WRb2Cl6 (C2/m), (110) face, terminated by RbCl3 over W | r²SCAN+U+rVV10 | tensile surface stress averaged over directions: 0.1 N/m
Ga3Mg9Sr (C2/m), (001) face, terminated by half a plane of MgGa over 2 Mg | r²SCAN | tensile surface stress averaged over directions: 0.9 N/m
CrHoB4 (Pbam), (211) face, terminated by CrHoB4 over CrHoB4 | r²SCAN | tensile surface stress averaged over directions: 1.4 N/m
D019 GaMn3, (0001) face, terminated by GaMn3 over GaMn3 | r²SCAN | tensile surface stress averaged over directions: 1.2 N/m
Pt2NiGe (Fmmm), (111) surface, ending in Ni over PtGe | r²SCAN | tensile surface stress averaged over directions: 4.0 N/m
WHoB4 (Pbam), (100) face, terminated by B (out of HoWB) over B, HoW (out of HoWB) and B | r²SCAN (remark: 4f levels left out) | tensile surface stress averaged over directions: 1.2 N/m
Mn3YBa4O12 (R-3m), (01-12) face, terminated by BaO over Ba | r²SCAN | tensile surface stress averaged over directions: 0.7 N/m
Ba2CdH6P4O16 (P2_1/c), (011) face, terminated by H (out of BaHO2) over BaO2 (out of BaHO2) and HO | r²SCAN | tensile surface stress averaged over directions: 0.4 N/m